In$_{2}$HgTe$_{2}$ (space group P$\bar{1}$, No. 2), In-site Cd (next to 2 Hg and 4 Te), 1 of 12 replaced / PET-OMat-S (machine-learned potential) / substitution energy: 0.01 eV
Mg$_{3}$La$_{3}$AuIn$_{2}$ (space group P$\bar{6}$2m, No. 189) / HSE03 / electronic DOS in a window of about ±0.2 eV centered on the Fermi energy: 0.700 states/eV per atom
Sc3AgIn2 (space group P-3m1), (10-10) surface, 4.3 Å film / HSEsol (remark: doubtful: it includes the strain energy of another functional's geometry) / γ$_{surf}$: 1.38 J m-2
Sc6Al2PO11 (space group P1), middle pair / HSEsol / calculated width of the largest electronic gap close to E$_{F}$: 2.698 eV / calculated energy gap between occupied and unoccupied states: 2.698 eV
Rh$_{4}$P$_{4}$Se$_{3}$S (space group R3, No. 146) / HSE06 / volume per atom: 15.8 Å^3/atom
SnSiGe$_{2}$ (space group Cm, No. 8), neutral Sn-on-Si antisite defect (site 2 of 4), supercell of 32 atoms / PBEsol / calculated energy gap between occupied and unoccupied states: 0.017 eV
(110)-oriented Ca$_{4}$ZnO$_{5}$ surface (space group I4, No. 79), 10.4-Å-thick slab / MS1 (remark: doubtful: it includes the strain energy of another functional's geometry) / γ$_{surf}$: 1.23 J m-2
(11$\bar{2}$0)-oriented Y$_{4}$PtZn$_{2}$Al surface (space group R$\bar{3}$m, No. 166), 7.5-Å-thick slab / PBEsol / electronic DOS in a window of about ±0.2 eV centered on the Fermi energy: 0.746 states/eV per atom
Zr$_{2}$Ru$_{2}$Ir$_{3}$Rh (space group Fmmm, No. 69) / MACE-MPA-0 (machine-learned potential) / bulk modulus B$_{0}$: 238 GPa
CaNi$_{4}$Sb$_{2}$ (space group P4$_{2}$/mnm, No. 136) / MACE-MPA-0 (machine-learned potential) / lowest optical-branch frequency at the BZ center (negative for an imaginary mode): 59.75 1/cm
Cs5F4Cl (space group C2/m) / PET-MAD-S 1.6 (machine-learned potential) / lowest optical-branch frequency at the BZ center (negative for an imaginary mode): 38.22 1/cm
Ga2Al3PAs4 (space group Imm2), (100) surface, 8.0 Å film / mBEEF / ionisation energy: 5.71 eV
Sc9HfAl2 (space group P4/mmm), neutral Sc vacancy (site 1 of 4), 24-atom cell, from the pure elements / PBEsol / formation energy E$_{f}$: 2.49 eV
Sn$_{4}$Ge$_{4}$SSe$_{7}$ (space group Pm, No. 6), neutral S-on-Se antisite defect (site 5 of 5), supercell size: 32 atoms, reference: pure elements / r2SCAN+rVV10 / formation energy E$_{f}$: -0.16 eV
Ti3AlO (space group Cmcm), (110) surface, 8.7 Å film / WC / work function φ: 2.98 eV
In$_{3}$S$_{4}$ (space group I4$_{1}$/amd, No. 141), In-site Cd (6-fold site), 1 of 12 replaced / PET-OMat-S (machine-learned potential) (remark: doubtful) / substitution energy: -0.50 eV
Ba2LiAg3InGe3 (space group P-4m2) / PBEsol / R at 589 nm: 53.92 % / n at 589 nm: 1.493 / extinction coefficient k at 589 nm: 2.597 / n at 193 nm: 0.995 / extinction coefficient k at 193 nm: 1.711
(010)-oriented PtCu$_{2}$Al surface (space group C2/m, No. 12), 8.3-Å-thick slab / PBEsol (remark: doubtful) / electronic DOS in a window of about ±0.2 eV centered on the Fermi energy: 0.398 states/eV per atom
Ba$_{2}$AuP (space group R$\bar{3}$m, No. 166) / mBEEF (remark: doubtful: it includes the strain energy of another functional's geometry) / E$_{form}$: -1.10 eV per atom
HfFeRhAl (space group F$\bar{4}$3m, No. 216) / PBEsol / electronic DOS in a window of about ±0.2 eV centered on the Fermi energy: 0.096 states/eV per atom / VRH shear modulus G: 109.0 GPa / E$_{VRH}$: 277.1 GPa / stiffness matrix element C11: 353.5 GPa / stiffness matrix element C12: 125.8 GPa / stiffness matrix element C44: 105.9 GPa
(100)-oriented CoPSe surface (space group Pca2$_{1}$, No. 29), 11.0-Å-thick slab / HISS / calculated E$_{g}$^dir: 1.480 eV
CaMgIn (space group P$\bar{6}$2m, No. 189) / SG4 (remark: doubtful) / electronic DOS in a window of about ±0.2 eV centered on the Fermi energy: 0.553 states/eV per atom
Zr$_{2}$Ag$_{4}$Zn$_{3}$ (space group Fmmm, No. 69) / HSE06 (remark: doubtful: it includes the strain energy of another functional's geometry) / E$_{form}$: -0.17 eV per atom
CdO, film, in (10$\bar{1}$0) orientation,, around 13 angstroms thick, outermost oxygen swapped out for sulfur / r2SCAN (remark: doubtful) / work function φ: 5.56 eV